First-principles data

r2SCAN meta-GGA gives the (001) facet of CuEr₂Ge₆ [#38] a surface formation energy of 1.12 J m⁻².
r2SCAN meta-GGA predicts that the (10-11) facet of Ba₄Ir₂O₉ [#189] has a surface formation energy of 0.70 J m⁻².
r2SCAN meta-GGA predicts that the (001) facet of Bi₂CaF₄S₂ [#139] has a surface formation energy of 0.54 J m⁻².
r2SCAN meta-GGA gives the (201) facet of Au₃Ca₃In [#62] a surface formation energy of 0.82 J m⁻².
r2SCAN meta-GGA predicts that the (11-20) facet of Lu₂MgNi₉ [#160] has a surface formation energy of 2.09 J m⁻².
r2SCAN+rVV10 predicts that the (110) facet of AgGaSSe [#9] has a surface formation energy of 0.53 J m⁻².
r2SCAN meta-GGA gives the (01-12) surface of Zr6CO [R32] a surface formation energy of 1.87 J m⁻².
r2SCAN meta-GGA gives the (111) facet of Li₂Pt₅Si₃ [#36] a surface formation energy of 1.20 J m⁻².
r2SCAN meta-GGA predicts that the (102) surface of ZrSb2 [Pnma] has a surface formation energy of 0.89 J m⁻².
r2SCAN meta-GGA predicts that the (100) facet of cobalt [#229] has a surface formation energy of 2.68 J m⁻². In the lab, Co (Fm-3m) shows a mean surface energy of 2.282 J/m² (high temperature, near melting point).
r2SCAN meta-GGA predicts that the (101) facet of InLaO₄Sr [#26] has a surface formation energy of 1.02 J m⁻².
r2SCAN meta-GGA gives the (111) facet of CaIr₄Y [#216] a surface formation energy of 1.91 J m⁻².
r2SCAN meta-GGA gives the (10-11) surface of AcIr3Ga2 [P6/mmm] a surface formation energy of 1.65 J m⁻².
r2SCAN meta-GGA predicts that the (010) surface of ZnAlON [Pca21] has a surface formation energy of 1.13 J m⁻².
r2SCAN+rVV10 gives the (0001) facet of AlLu₄N₃ [#194] a surface formation energy of 1.85 J m⁻².
DFT (PBEsol) predicts that the (010) surface of Nb2VC2 [C2/m] has a surface formation energy of 2.28 J m⁻².